Oxygen-vacancy-assisted migration of oxygen-site carbon in monoclinic hafnium oxide in P2_1/c (path: the lowest for long-range travel along one line, charge 0) was studied in DFT-PBEsol (remark: not checked against measurements), where its lowest principal component of the activation elastic dipole tensor, transition state minus the orientation average of the ground state (positive if the crystal expands) equals -10.0 eV, its intermediate principal value of the saddle-point elastic dipole tensor relative to the orientation-averaged ground state (positive = expansive) equals 12.3 eV and its maximum eigenvalue of the elastic dipole difference P_saddle − ⟨P_gs⟩, with ⟨ ⟩ the average over orientations (positive = expansive) equals 17.5 eV.
Within DFT-HSE06, chromium diffusing interstitially in 2H-aluminum nitride (path: the lowest for long-range travel within one plane, charge 0) (remark: a change of spin could lower the barrier; the supercell may bias an open shell's anisotropy; not checked against measurements) is found to have a lowest principal component of the activation elastic dipole tensor, transition state minus the orientation average of the ground state (positive if the crystal expands) of 2.7 eV, an intermediate principal value of the saddle-point elastic dipole tensor relative to the orientation-averaged ground state (positive = expansive) of 6.8 eV and a maximum eigenvalue of the elastic dipole difference P_saddle − ⟨P_gs⟩, with ⟨ ⟩ the average over orientations (positive = expansive) of 26.5 eV.
Silver diffusing interstitially in bixbyite indium oxide in Ia-3 (path: the lowest for long-range travel, charge +1) was studied in DFT-HSE06 (remark: not checked against measurements), where its lowest principal component of the activation elastic dipole tensor, transition state minus the orientation average of the ground state (positive if the crystal expands) equals 0.1 eV, its intermediate principal value of the saddle-point elastic dipole tensor relative to the orientation-averaged ground state (positive = expansive) equals 6.0 eV and its maximum eigenvalue of the elastic dipole difference P_saddle − ⟨P_gs⟩, with ⟨ ⟩ the average over orientations (positive = expansive) equals 6.8 eV.
B migration by the interstitial mechanism in theta-TaN in P-6m2 (path: the lowest for long-range travel within one plane) was studied in DFT-PBEsol (remark: a rival form or path lies close; not checked against measurements), where its lowest principal component of the activation elastic dipole tensor, transition state minus the orientation average of the ground state (positive if the crystal expands) equals -20.6 eV, its intermediate principal value of the saddle-point elastic dipole tensor relative to the orientation-averaged ground state (positive = expansive) equals -3.1 eV and its maximum eigenvalue of the elastic dipole difference P_saddle − ⟨P_gs⟩, with ⟨ ⟩ the average over orientations (positive = expansive) equals 7.7 eV.
Na migration by the interstitial mechanism in 3C-SiC in F-43m (path: the lowest for long-range travel, charge +1) was studied in DFT-r2SCAN (remark: not checked against measurements), where its lowest principal component of the activation elastic dipole tensor, transition state minus the orientation average of the ground state (positive if the crystal expands) equals -15.4 eV, its intermediate principal value of the saddle-point elastic dipole tensor relative to the orientation-averaged ground state (positive = expansive) equals 9.8 eV and its maximum eigenvalue of the elastic dipole difference P_saddle − ⟨P_gs⟩, with ⟨ ⟩ the average over orientations (positive = expansive) equals 9.8 eV.
Within DFT-HSE06, oxygen-vacancy-assisted migration of oxygen-site sulfur in β-gallium oxide (path: the lowest for long-range travel along one line, charge +2) (remark: not checked against measurements) is found to have a lowest principal component of the activation elastic dipole tensor, transition state minus the orientation average of the ground state (positive if the crystal expands) of -18.1 eV, an intermediate principal value of the saddle-point elastic dipole tensor relative to the orientation-averaged ground state (positive = expansive) of 0.6 eV and a maximum eigenvalue of the elastic dipole difference P_saddle − ⟨P_gs⟩, with ⟨ ⟩ the average over orientations (positive = expansive) of 4.8 eV.
Mg migration by the interstitial mechanism in wurtzite GaN in P63mc (path: the lowest for long-range travel, charge +2) was studied in DFT-r2SCAN (remark: a rival form or path lies close; not checked against measurements), where its lowest principal component of the activation elastic dipole tensor, transition state minus the orientation average of the ground state (positive if the crystal expands) equals 1.3 eV, its intermediate principal value of the saddle-point elastic dipole tensor relative to the orientation-averaged ground state (positive = expansive) equals 9.0 eV and its maximum eigenvalue of the elastic dipole difference P_saddle − ⟨P_gs⟩, with ⟨ ⟩ the average over orientations (positive = expansive) equals 9.0 eV.
Within DFT-r2SCAN, silicon diffusing interstitially in wurtzite zinc oxide in P6_3mc (path: the lowest for long-range travel within one plane, charge +4) (remark: a rival form or path lies close; not checked against measurements) is found to have a lowest principal component of the activation elastic dipole tensor, transition state minus the orientation average of the ground state (positive if the crystal expands) of 6.2 eV, an intermediate principal value of the saddle-point elastic dipole tensor relative to the orientation-averaged ground state (positive = expansive) of 12.5 eV and a maximum eigenvalue of the elastic dipole difference P_saddle − ⟨P_gs⟩, with ⟨ ⟩ the average over orientations (positive = expansive) of 14.3 eV.
Within DFT-HSE06, oxygen-vacancy-assisted migration of oxygen-site sulfur in monoclinic zirconia (path: the lowest for long-range travel within one plane, charge +2) (remark: a rival form or path lies close; not checked against measurements) is found to have a lowest principal component of the activation elastic dipole tensor, transition state minus the orientation average of the ground state (positive if the crystal expands) of 0.8 eV, an intermediate principal value of the saddle-point elastic dipole tensor relative to the orientation-averaged ground state (positive = expansive) of 6.6 eV and a maximum eigenvalue of the elastic dipole difference P_saddle − ⟨P_gs⟩, with ⟨ ⟩ the average over orientations (positive = expansive) of 11.9 eV.
Within DFT-r2SCAN, gallium diffusing interstitially in hexagonal lanthanum oxide (path: the lowest for long-range travel within one plane, charge +1) (remark: a rival form or path lies close; not checked against measurements) is found to have a lowest principal component of the activation elastic dipole tensor, transition state minus the orientation average of the ground state (positive if the crystal expands) of 2.8 eV, an intermediate principal value of the saddle-point elastic dipole tensor relative to the orientation-averaged ground state (positive = expansive) of 11.5 eV and a maximum eigenvalue of the elastic dipole difference P_saddle − ⟨P_gs⟩, with ⟨ ⟩ the average over orientations (positive = expansive) of 19.4 eV.
Oxygen-vacancy-assisted migration of oxygen-site chlorine in hexagonal germanium dioxide (path: the lowest for long-range travel along one line, charge +1) was studied in DFT-HSE06 (remark: a rival form or path lies close; not checked against measurements), where its lowest principal component of the activation elastic dipole tensor, transition state minus the orientation average of the ground state (positive if the crystal expands) equals -4.0 eV, its intermediate principal value of the saddle-point elastic dipole tensor relative to the orientation-averaged ground state (positive = expansive) equals -0.3 eV and its maximum eigenvalue of the elastic dipole difference P_saddle − ⟨P_gs⟩, with ⟨ ⟩ the average over orientations (positive = expansive) equals 0.9 eV.
Within DFT-PBEsol, Pd migration by the vacancy mechanism in hcp Ru in P63/mmc (path: the lowest for long-range travel, on Ru's site, paired with a vacancy of Ru) (remark: a rival form or path lies close; this method missed its lab check) is found to have a lowest principal component of the activation elastic dipole tensor, transition state minus the orientation average of the ground state (positive if the crystal expands) of 0.8 eV, an intermediate principal value of the saddle-point elastic dipole tensor relative to the orientation-averaged ground state (positive = expansive) of 1.3 eV and a maximum eigenvalue of the elastic dipole difference P_saddle − ⟨P_gs⟩, with ⟨ ⟩ the average over orientations (positive = expansive) of 13.9 eV.
Sodium diffusing interstitially in rhombohedral lanthanum aluminate in R-3c (path: the lowest for long-range travel, charge +1) was studied in DFT-PBEsol (remark: rough, as the host's stress is far from linear; not checked against measurements), where its lowest principal component of the activation elastic dipole tensor, transition state minus the orientation average of the ground state (positive if the crystal expands) equals -11.8 eV, its intermediate principal value of the saddle-point elastic dipole tensor relative to the orientation-averaged ground state (positive = expansive) equals -4.9 eV and its maximum eigenvalue of the elastic dipole difference P_saddle − ⟨P_gs⟩, with ⟨ ⟩ the average over orientations (positive = expansive) equals 23.1 eV.
Hf migration by the interstitial mechanism in diamond cubic Si in Fd-3m (path: the lowest for long-range travel, charge +1) was studied in DFT-r2SCAN (remark: a change of spin could lower the barrier; this method missed its lab check), where its lowest principal component of the activation elastic dipole tensor, transition state minus the orientation average of the ground state (positive if the crystal expands) equals -2.5 eV, its intermediate principal value of the saddle-point elastic dipole tensor relative to the orientation-averaged ground state (positive = expansive) equals 9.8 eV and its maximum eigenvalue of the elastic dipole difference P_saddle − ⟨P_gs⟩, with ⟨ ⟩ the average over orientations (positive = expansive) equals 9.8 eV.
Within DFT-PBEsol, Pt migration by the vacancy mechanism in Nb in Im-3m (path: the lowest for long-range travel, on Nb's site, paired with a vacancy of Nb) (remark: an unconfirmed saddle; this method missed its lab check) is found to have a lowest principal component of the activation elastic dipole tensor, transition state minus the orientation average of the ground state (positive if the crystal expands) of -2.6 eV, an intermediate principal value of the saddle-point elastic dipole tensor relative to the orientation-averaged ground state (positive = expansive) of 2.8 eV and a maximum eigenvalue of the elastic dipole difference P_saddle − ⟨P_gs⟩, with ⟨ ⟩ the average over orientations (positive = expansive) of 2.8 eV.
Cobalt-vacancy-assisted migration of cobalt-site titanium in fluorite-type cobalt disilicide (path: the lowest for long-range travel) was studied in DFT-PBEsol (remark: not checked against measurements), where its lowest principal component of the activation elastic dipole tensor, transition state minus the orientation average of the ground state (positive if the crystal expands) equals -0.3 eV, its intermediate principal value of the saddle-point elastic dipole tensor relative to the orientation-averaged ground state (positive = expansive) equals 9.5 eV and its maximum eigenvalue of the elastic dipole difference P_saddle − ⟨P_gs⟩, with ⟨ ⟩ the average over orientations (positive = expansive) equals 13.3 eV.
Within DFT-r2SCAN, nickel-vacancy-assisted migration of nickel-site tin in B31 nickel monosilicide (path: the lowest for long-range travel along one line) (remark: a rival form or path lies close; not checked against measurements) is found to have a lowest principal component of the activation elastic dipole tensor, transition state minus the orientation average of the ground state (positive if the crystal expands) of -1.4 eV, an intermediate principal value of the saddle-point elastic dipole tensor relative to the orientation-averaged ground state (positive = expansive) of 4.4 eV and a maximum eigenvalue of the elastic dipole difference P_saddle − ⟨P_gs⟩, with ⟨ ⟩ the average over orientations (positive = expansive) of 13.3 eV.
Nickel diffusing interstitially in diamond-cubic germanium (path: the lowest for long-range travel, charge 0) was studied in DFT-r2SCAN (remark: an unconfirmed saddle; this method missed its lab check), where its lowest principal component of the activation elastic dipole tensor, transition state minus the orientation average of the ground state (positive if the crystal expands) equals -2.4 eV, its intermediate principal value of the saddle-point elastic dipole tensor relative to the orientation-averaged ground state (positive = expansive) equals -1.0 eV and its maximum eigenvalue of the elastic dipole difference P_saddle − ⟨P_gs⟩, with ⟨ ⟩ the average over orientations (positive = expansive) equals -0.1 eV.
Silicon diffusing interstitially in α-alumina in R-3c (path: the lowest for long-range travel within one plane, charge 0) was studied in DFT-PBEsol (remark: not checked against measurements), where its lowest principal component of the activation elastic dipole tensor, transition state minus the orientation average of the ground state (positive if the crystal expands) equals -31.0 eV, its intermediate principal value of the saddle-point elastic dipole tensor relative to the orientation-averaged ground state (positive = expansive) equals -0.6 eV and its maximum eigenvalue of the elastic dipole difference P_saddle − ⟨P_gs⟩, with ⟨ ⟩ the average over orientations (positive = expansive) equals 12.6 eV.
Within RPBE, fluorine diffusing interstitially in silver (Ag) in Fm-3m (path: the lowest for long-range travel) (remark: a doubtful electronic state; the same calculation in PBEsol missed its lab check) is found to have a lowest principal component of the activation elastic dipole tensor, transition state minus the orientation average of the ground state (positive if the crystal expands) of -2.3 eV, an intermediate principal value of the saddle-point elastic dipole tensor relative to the orientation-averaged ground state (positive = expansive) of 2.8 eV and a maximum eigenvalue of the elastic dipole difference P_saddle − ⟨P_gs⟩, with ⟨ ⟩ the average over orientations (positive = expansive) of 2.8 eV.
Cobalt diffusing interstitially in IGZO (InGaZnO4) in P2/m (with its cations ordered, path: the lowest for long-range travel along one line, charge +2) was studied in DFT-PBEsol (remark: a rival form or path lies close; the supercell may bias an open shell's anisotropy; not checked against measurements), where its lowest principal component of the activation elastic dipole tensor, transition state minus the orientation average of the ground state (positive if the crystal expands) equals -5.2 eV, its intermediate principal value of the saddle-point elastic dipole tensor relative to the orientation-averaged ground state (positive = expansive) equals -0.4 eV and its maximum eigenvalue of the elastic dipole difference P_saddle − ⟨P_gs⟩, with ⟨ ⟩ the average over orientations (positive = expansive) equals 4.3 eV.
N migration by the vacancy mechanism in zinc-blende InP in F-43m (path: the lowest for long-range travel, on P's site, paired with a vacancy of P, charge +1) was studied in DFT-PBEsol (remark: a rival form or path lies close; the same calculation in r2SCAN missed its lab check), where its lowest principal component of the activation elastic dipole tensor, transition state minus the orientation average of the ground state (positive if the crystal expands) equals -4.5 eV, its intermediate principal value of the saddle-point elastic dipole tensor relative to the orientation-averaged ground state (positive = expansive) equals 2.9 eV and its maximum eigenvalue of the elastic dipole difference P_saddle − ⟨P_gs⟩, with ⟨ ⟩ the average over orientations (positive = expansive) equals 10.8 eV.
H migration by the interstitial mechanism in CuAu-I ordered InGaAs2 in P-4m2 (an ordered alloy, path: the lowest for long-range travel along one line, charge +1) was studied in DFT-PBEsol (remark: a rival form or path lies close; not checked against measurements), where its lowest principal component of the activation elastic dipole tensor, transition state minus the orientation average of the ground state (positive if the crystal expands) equals -7.4 eV, its intermediate principal value of the saddle-point elastic dipole tensor relative to the orientation-averaged ground state (positive = expansive) equals -1.2 eV and its maximum eigenvalue of the elastic dipole difference P_saddle − ⟨P_gs⟩, with ⟨ ⟩ the average over orientations (positive = expansive) equals -1.0 eV.
Tantalum diffusing interstitially in zincblende Si0.5Ge0.5 (an ordered alloy, path: the lowest for long-range travel, charge +1) was studied in DFT-HSE06 (remark: not checked against measurements), where its lowest principal component of the activation elastic dipole tensor, transition state minus the orientation average of the ground state (positive if the crystal expands) equals 4.4 eV, its intermediate principal value of the saddle-point elastic dipole tensor relative to the orientation-averaged ground state (positive = expansive) equals 4.8 eV and its maximum eigenvalue of the elastic dipole difference P_saddle − ⟨P_gs⟩, with ⟨ ⟩ the average over orientations (positive = expansive) equals 14.1 eV.